crystal & space group & system & functional & calculated band gap [eV] \\
\hline
Lu2SnGeO7 & Imma, No. 74 & - & r2SCAN & 3.6 \\
YCoGe2 & Cmcm & (001) surface, 4.1 Å film & HSE06 & 0.0 \\
LuAlO3 (lutetium orthoaluminate) & Pnma, No. 62 & (001)-oriented surface, d_slab = 7.6 Å & HSE06 & 4.9 \\
ordered Hf0.8Zr0.2Se1.6Te0.4 & Cm, No. 8 & sheet, 1 layer thick & HSE06+D3(BJ) & 0.5 \\
Sr2P & R-3m, No. 166 & (11-20)-oriented surface, d_slab = 6.7 Å & HISS & 0.0 \\
Mg4Rh2Ag3 & P-3m1, No. 164 & (10-10)-oriented surface, d_slab = 15.4 Å & mBEEF & 0.0 \\
Bi3CuSiSe7 & P63, No. 173 & - & HSE06 & 1.9 \\
ZrMoSi & Pnma, No. 62 & - & r2SCAN+SOC & 0.0 \\
ZrMnPt2 & - & (100) film, about 8 Å thick, with titanium in place of the outermost manganese & HSE06 & 0.0 \\
SrPb3Zr4Se12 & Pm & - & sX-LDA & 1.1 \\
CoNi2Au3Sn6 & C2/m, No. 12 & (100)-oriented surface, d_slab = 12.7 Å & HSE03 & 0.0 \\
TiCoSn & P63/mmc, No. 194 & - & HSE06 & 0.0 \\
Cu2CdGeTe4 & C2, No. 5 & - & HSE06 & 0.4 \\
CdSnBeSe3 & P21/m, No. 11 & - & M11 & 4.5 \\
TiRhP & P-62m, No. 189 & (10-10)-oriented surface, d_slab = 16.2 Å & HSE06 & 0.0 \\
Rb2K2AuBr2Cl & P2/m, No. 10 & - & HSE06 & 3.8 \\
CuAgMoTe4 & P222, No. 16 & - & r2SCANh & 0.6 \\
Au4Ag3In2 & - & (001) film, ≈8-Å-thick layer with the outermost Ag substituted by Cu, indices in the ordered crystal's lattice basis & PBEsol & 0.0 \\
Hf3Pd2NiGaAl2 & Amm2, No. 38 & (010)-oriented surface, d_slab = 18.2 Å & HSE06 & 0.0 \\
ordered In0.6Ga0.4P0.2As0.8 & Cm, No. 8 & - & r2SCAN & 0.5 \\
NiIn2 & Fddd, No. 70 & (010)-oriented surface, d_slab = 9.4 Å & BEEF-vdW & 0.0 \\
In6Ga3BP4As6 & C2, No. 5 & - & HSE06 & 0.9 \\
TiAl5 & C2/m, No. 12 & (010)-oriented surface, d_slab = 17.1 Å & HSE06 & 0.0 \\
IrRh4 & R-3m, No. 166 & (10-11)-oriented surface, d_slab = 6.9 Å & HSE06 & 0.0 \\
Na4InBr5 & I4/m, No. 87 & (001)-oriented surface, d_slab = 12.2 Å & HSE06 & 4.1 \\
KRb4AuO2Te & P4/mmm, No. 123 & - & HSE06 & 2.3 \\
BaNi3 & R-3m & (11-20) surface, 4.1 Å film & HSE06 & 0.0 \\
BaYAgSe3 & Cmcm & (110) surface, 8.1 Å film & HSE06 & 2.7 \\
Mg4Sb2N & I4/mmm, No. 139 & - & HSE06 & 0.0 \\
NbVO5 & P21/m, No. 11 & - & r2SCAN+rVV10 & 2.3 \\
Ir3InAl2 & P4/mmm, No. 123 & (110)-oriented surface, d_slab = 10.5 Å & WC & 0.0 \\
NaVF4 & P21/c, No. 14 & (001)-oriented surface, d_slab = 3.7 Å & PBEsol & 0.6 \\